Computed values

Cd$_2$SeTe (space group No. 65); DFT-HSE06; energy of formation -0.63 eV per atom
ClF$_{32}$K$_{15}$N$_{16}$O$_{16}$ (space group No. 8); r2SCANh; energy of formation -1.36 eV per atom
AsOSmZn (space group No. 166); DFT-HSE06; energy of formation -1.92 eV per atom
Ge$_2$Hf$_4$SbSi$_4$Te (space group No. 38); r2SCAN+rVV10; energy of formation -0.60 eV per atom
F$_{12}$MgTa$_2$ (space group No. 141); DFT-r2SCAN; energy of formation -3.55 eV per atom
C$_5$Sc$_3$Ti$_3$ (space group No. 8); DFT-PBEsol; energy of formation -0.68 eV per atom
PbAc2Sc2S7 (space group Cmc21); r2SCAN+rVV10; energy of formation -2.07 eV per atom
Bi$_3$In$_5$O$_{12}$ (space group No. 230); r2SCANh; energy of formation -1.50 eV per atom
CrMg$_4$N$_4$Se (space group No. 82); r2SCAN+rVV10; energy of formation -0.91 eV per atom
InNb$_8$Se$_7$Ta$_8$ (space group No. 99); r2SCAN+rVV10; energy of formation -0.54 eV per atom
EuZn7Ni8(CN)32 (space group C2); DFT-r2SCAN; energy of formation 0.14 eV per atom
Mg$_5$N$_3$ (space group No. 63); r2SCAN+rVV10; energy of formation -0.78 eV per atom